DFT results

DFT (LDA) predicts that the cubic NiSi2 (111) surface (Fm-3m) (film 12.4 angstroms in thickness) has a density of states within about 0.2 eV of the Fermi level of 0.314 states/eV per atom.

DFT (PBEsol) gives the monoclinic TiSiGe (001) surface (P2/c) (film 9.0 angstroms in thickness) a density of states within about 0.2 eV of the Fermi level of 0.571 states/eV per atom.

DFT (LDA) predicts that the (001) surface of Zr2Ag (I4/mmm) (18.2 Å film) has a density of states within about 0.2 eV of the Fermi level of 1.121 states/eV per atom.

DFT (PBE) predicts that MnNbC2 (P63/mmc) has a density of states within about 0.2 eV of the Fermi level of 0.411 states/eV per atom.

DFT (LDA) gives rhombohedral Bi (R-3m) (remark: doubtful) a density of states within about 0.2 eV of the Fermi level of 0.082 states/eV per atom.

DFT (PBE) predicts that RuVO4 (Cmmm) has a density of states within about 0.2 eV of the Fermi level of 0.574 states/eV per atom.

DFT (r2SCAN) gives the orthorhombic CoNiSi (100) surface (Pmn21) (film 7.4 angstroms in thickness) a density of states within about 0.2 eV of the Fermi level of 1.022 states/eV per atom.

DFT (PBEsol) predicts that Ru2Ni (P-3m1) has a density of states within about 0.2 eV of the Fermi level of 1.391 states/eV per atom and a mean Fermi velocity of 3.643 10⁵ m/s.

DFT (LDA) gives the hexagonal TaSi2 (0001) surface (film 8.7 angstroms in thickness) a density of states within about 0.2 eV of the Fermi level of 0.724 states/eV per atom.

WC predicts that the hexagonal YNiAl (10-10) surface (P-62m) (film 12.1 angstroms in thickness) has a density of states within about 0.2 eV of the Fermi level of 0.863 states/eV per atom.

DFT (PBEsol) predicts that a thin film exposing the (11-20) face of CrB2 (~7 Å thick, outermost Cr replaced by Mo) has a density of states within about 0.2 eV of the Fermi level of 0.672 states/eV per atom, a spin polarisation near the Fermi level of 7.04 % and a largest spin moment on one atom of 0.424 μB.

DFT (LDA) gives a nanosheet of rhombohedral BVCGe (R3m) (1 ML) a density of states within about 0.2 eV of the Fermi level of 0.436 states/eV per atom.